When EuIF (space group P4/nmm) is calculated with hybrid DFT (HSE06), the theoretical energy band gap is 3.36 eV.
When CuPdCl6 (space group C2/m) is calculated with hybrid DFT (HSE06), the theoretical energy band gap is 1.28 eV.
When BaLaInS4 (space group P2_1/m) is calculated with hybrid DFT (HSE06), the theoretical energy band gap is 2.48 eV.
We ran hybrid DFT (HSE06) on C19H15ClN2O (space group P-1) and found that its theoretical energy band gap is 3.02 eV.
When La3Bi2Se (space group P-3m1) is calculated with r2SCAN+rVV10, the theoretical energy band gap is 0.00 eV.
When Na2PbP2O7 (space group P-1) is calculated with DFT (r2SCAN), the theoretical energy band gap is 4.82 eV.
We ran hybrid DFT (HSE06) on BaYAgS3 (space group P2_1/m) and found that its theoretical energy band gap is 1.96 eV.
We ran hybrid DFT (HSE06) on BiCmTe3 (space group R3m) and found that its theoretical energy band gap is 1.34 eV.
When K3TaPo3Se (space group R3m) is calculated with hybrid DFT (HSE06), the theoretical energy band gap is 1.61 eV.
When Bi2ZnO4 (space group P42/mbc) is calculated with DFT (r2SCAN), the theoretical energy band gap is 2.64 eV.
When Tutton salt (NH4)2Ni(SO4)2·6H2O is calculated with hybrid DFT (HSE06), the theoretical energy band gap is 6.51 eV.
We ran hybrid DFT (HSE06) on C18H12Cl2N2O (space group P-1) and found that its theoretical energy band gap is 3.09 eV.